Crystal & Symmetry & Theory & Bulk modulus B [GPa] \\
\hline
WCoNi2 & I4/mmm & PBEsol & 286 \\